Computed values

Compound; Symmetry; Functional; Unscreened plasma frequency [eV]; Fermi velocity vF (rms) [×10⁵ m/s]; ρ0 × λ [×10⁻¹⁶ Ω m²]; Lowest plasma frequency ωp [eV]; Drude plasma energy (maximum over directions) [eV]; ρ × λ (best axis) [×10⁻¹⁶ Ω m²]
Mn5Ru; C2/m; r2SCAN; 3.32; 3.10; 14.6; 2.74; 3.90; 11.0